First-principles data

formula	symmetry	theory	remark	formation energy [eV per atom]
ordered W0.5Mo0.5O3	Pmc2_1, #26	LAK	doubtful: it includes the strain energy of another functional's geometry	-2.25
zirconium tin telluride (ZrSnTe4)	P2/m, #10	GGA-PBE	doubtful: it includes the strain energy of another functional's geometry	-0.44
IrPtGeSi	P2_1/m, #11	LDA	doubtful: it includes the strain energy of another functional's geometry	-0.59
KNa2AsO4	I-42m, #121	GGA-PBEsol	-	-1.75